First-principles data

At the DFT-PBE level, Ti3CuAl2 [P2/m] shows an E_form of -0.30 eV per atom. At the DFT (r2SCAN) level, Bi substituting for Sn (4-fold site) in Sn2Si4C5Ge [Pm] (1 in 4) shows a unit cell dimension a of 4.627 Å, a lattice parameter b of 3.190 Å, a lattice constant c of 10.98 Å, a mean dopant–neighbour distance over the 2 closest atoms of 2.562 Å and a relative change in volume per atom of 1.966 %. According to DFT (r2SCAN), the (11-20) surface of InGa2AlSb4 [R3m] (6.6 Å film) has a surface formation energy of 0.55 J/m2. At the hybrid DFT (HSE06) level, a (110)-oriented Na3Bi surface [Fm-3m] (5.4 Å thick) shows an ionisation energy of 3.13 eV. According to DFT-PBE, the neutral point defect As_Ga (site 4 of 5) in ordered GaP0.2As0.8 [Cm] (supercell of 30 atoms) (remark: doubtful) has a total spin moment per cell of 0.222 Bohr magnetons and a max. atomic spin moment m_s of 0.028 Bohr magnetons. According to DFT (LDA), BaCaZnN2 [Cmcm] (remark: doubtful: the cell and its end members may not have kept one structure) has a Ca2ZnN2–Ba2ZnN2 mixing energy (I4/mmm endmembers as reference) of 88.81 meV atom⁻¹. At the DFT (r2SCAN) level, a (110)-oriented 3C-SiC surface [F-43m] (H-passivated thin film, t = 6.2 Å) shows an EA of 2.45 eV. According to DFT (r2SCAN), the point defect Ni_Ru (site 2 of 2) in NbRu3 [P4/mmm] ((001)-oriented, in-plane biaxial strain of -1.6%, 1 of 24 sites doped) has a DOS near E_F (about ±0.4 eV) of 0.998 states/eV per atom. At the DFT-PBEsol level, the neutral point defect V_Cs in CsKMnH6 [F-43m] (supercell of 36 atoms) shows a total spin moment per cell of 13 Bohr magnetons and a max. atomic spin moment m_s of 3.047 Bohr magnetons. At the hybrid DFT (HSE06) level, a (10-10)-oriented 2H-AlP surface (10.0 Å thick) shows an EA of 3.61 eV. According to DFT-PBEsol, Hf3TiN4 [R-3m] has a DOS near E_F (about ±0.4 eV) of 0.339 states/eV per atom. At the rev-vdW-DF2 level, a (001)-oriented beta-Ga2O3 surface [C2/m] (5.6 Å thick) shows an ionisation energy of 7.02 eV. At the vdW-DF-C09 level, a (110)-oriented CoAgAl2 surface [P4/mmm] (8.1 Å thick) shows a theoretical band gap of 0.00 eV. At the DFT-PBEsol level, C54-TiSi2 shows a DOS near E_F (about ±0.2 eV) of 0.371 states/eV per atom. According to DFT-PBEsol, a (100)-oriented GaAl2P3 surface [Imm2] (3.9 Å thick) has an ionisation energy of 5.89 eV. At the rev-vdW-DF2 level, a sheet of Sn2SSe [Pmc21] (1 layer) shows an ionisation energy of 4.63 eV. At the PBE+D3 level, a 2D form of ordered Mg0.5Zn0.5Cl2 [P2/m] (layer count 1) shows an EA of 3.32 eV. At the DFT-PBEsol level, the neutral point defect V_Bi (site 1 of 2) in NiBi2SnO6 [R3] (supercell of 30 atoms) shows a max. atomic spin moment m_s of 0.936 Bohr magnetons. According to DFT-PBE, a (10-10)-oriented HfNbAlC surface [P-3m1] (11.1 Å thick) has a WF of 3.90 eV. According to DFT (LDA), the point defect As_O in a sheet of SnO (12.5% As substitution) has a geometric thickness (center to center of the outermost atoms) of 3.131 Å, a mean dopant–neighbour distance over the 3 closest atoms of 2.716 Å and a per-atom area change ΔA/A_0 of 8.679 %. According to DFT-PBEsol, the (010) surface of Cu2GeSe3 [Cc] (17.6 Å film) has an ionisation energy of 4.85 eV. According to DFT-PBE, the (11-20) surface of AlBAs2 [R3m] (3.7 Å film) has a surface formation energy of 0.41 J/m2. At the DFT (r2SCAN) level, Y2MgSe4 [Fd-3m] (remark: doubtful: it includes the strain energy of another functional's geometry) shows an E_form of -2.00 eV per atom. According to MACE-MPA-0 (machine-learned potential), a (11-20)-oriented IrCo surface [R-3m] (5.2 Å thick) has a surface formation energy of 2.51 J/m2.